DFT results

When PtTe5 in Cmmm is calculated with r2SCAN+rVV10, the electric field gradient V_zz at Pt is 9.71 ×10²¹ V/m² and the EFG asymmetry parameter η at the Pt site is 0.37.
We ran r2SCAN with spin–orbit coupling on C₂₆H₃₂Cl₂MnN₄O₂ in No. 2 and found that its magnetocrystalline anisotropy constant is 0.0073 MJ/m³ and its magnetic anisotropy energy (MAE) is 0.027 meV per magnetic atom.